Simulation summary

hybrid DFT (HSE06) run on In₂O, atomically thin sheet finished: theoretical band gap = 0.00 eV
rev-vdW-DF2 run on PbSnTeSe (Cm) finished: formation energy = -0.39 eV/atom
BEEF-vdW run on ZrSnS₄ (C2/m) finished: onset of strong absorption (10 per μm) = 1.643 eV, reflectance at 589 nm = 33.28 %, refractive index at 589 nm = 3.196, extinction coefficient at 589 nm = 1.246, refractive index at 193 nm = 2.152, extinction coefficient at 193 nm = 2.347
DFT-PBEsol run on Mn₄FeCoGe₂ (P4̄m2), 2/2 superlattice (remark: doubtful: the average over energy may be far from the value at the Fermi level itself, and can even change the other way) finished: spin polarisation near the Fermi level = 58.94 %
hybrid DFT (HSE06) run on CoPd₃ (I4/mmm) finished: density of states within about 0.4 eV of the Fermi level = 0.439 states/eV per atom, spin polarisation near the Fermi level = -38.03 %, largest spin moment on one atom = 2.690 μB [experiment: CoPd3 (phase not stated): ordered moment 1.92 μB (for Co, neutron diffraction)]
DFT (r2SCAN) run on LaAg₂Al₂ (I4/mmm) finished: density of states within about 0.4 eV of the Fermi level = 0.577 states/eV per atom
DFT-PBEsol run on MgIrRuCoC (Pmm2), 4/4 superlattice finished: formation energy = -0.03 eV/atom
DFT (LDA) run on ZrTiSi2 (Pmmm) finished: density of states within about 0.4 eV of the Fermi level = 0.556 states/eV per atom
hybrid DFT (HSE06) run on HfCuGa (P6₃/mmc) finished: density of states within about 0.4 eV of the Fermi level = 0.477 states/eV per atom
DFT (r2SCAN) run on LaGaSe₂ (Pmn2₁) finished: hole mass (harmonic mean over directions) = 0.372 m_e, median energy of the optical transitions = 4.127 eV
MACE-MPA-0+D3(BJ) (machine-learned potential) run on CsAgCdSe₂ (I4̄m2) finished: formation energy = -0.71 eV/atom
DFT (r2SCAN) run on BeHgSiGeAs4 (I-4), 1 + 1 superlattice finished: formation energy = -0.12 eV/atom
DFT (LDA) run on BaCo₃Pb₂ (P6/mmm) (remark: doubtful) finished: spin polarisation near the Fermi level = -20.81 %, largest spin moment on one atom = 0.205 μB
PET-OMAD-S (machine-learned potential) run on BaCaSTe (P2₁/m) finished: shear modulus (Hill average) = 24.81 GPa, Young's modulus (Hill average) = 62.09 GPa, highest zone-centre vibration of the computed cell = 209.0 cm⁻¹, Poisson's ratio (Hill average) = 0.251, longitudinal speed of sound in a polycrystal = 4.082 km/s, transverse speed of sound in a polycrystal = 2.353 km/s
DFT (r2SCAN) run on cubic NbC finished: density of states within about 0.4 eV of the Fermi level = 0.352 states/eV per atom
HSE12 run on SrLiP (P6̄m2) finished: elastic constant C44 = 21.33 GPa, Poisson's ratio (Hill average) = 0.213, longitudinal speed of sound in a polycrystal = 5.374 km/s, transverse speed of sound in a polycrystal = 3.245 km/s, elastic Debye temperature = 379.5 K